Simulation summary

Na₂Cd₃Te₄ (P-43m, #215), at 0.5 GPa | PBE+D3(BJ) | calculated band-gap energy: 1.14 eV
HfSnO4 (Pmma), -3% biaxial strain in the (100) plane | r2SCAN | harmonic mean of the directional hole effective masses: 3.722 m0 | elastic strain energy: 27.30 meV atom⁻¹ | mean in-plane stress (negative in compression): -7.435 GPa
GaLuO₃ (Imm2, #44) | AM05 | electron effective mass m*: 0.30 m0
Ti₃SiGe₄ (P-43m, #215), on the lattice of Sn3SiGe4 | HSEsol | calculated band-gap energy: 0.40 eV